DFT results

PBEsol gives HfTiMnAu [P4mm] a bulk modulus of 170 GPa.